With r²SCAN+rVV10, we obtain for the reaction Ru(C5H5)* + H2 → RuH(C5H5)* + H* (with that H on an atom that held the fragment) on amorphous SiO2 with 4.1 OH per nm², carrying the product of O-H* + RuCp2 → O-Ru(C5H5)* + CpH (1.45 nm² cell) (remark: one patch of a glass that a learned potential made; the precursor's own reaction is doubtful; the slab has a lower form) a length of the H-O bond created by the reaction, measured in the product of 1.04 Å and a length of the Ru-H bond created by the reaction, measured in the product of 1.69 Å.
Calculations on the reaction C3H9Si* + H2O → C3H10OSi + H* at a full inhibitor layer of methoxytrimethylsilane (bound by SiMe3(OMe) + H* → SiC3H9* + CH4O; 2.5 per nm²) on a-HfO<sub>2</sub> slab with 6.7 surface OH per nm² (1.19 nm² cell) with r²SCAN+rVV10 (remark: one patch of a glass that a learned potential made) yield a length of the H-O bond created by the reaction, measured in the product of 0.96 Å.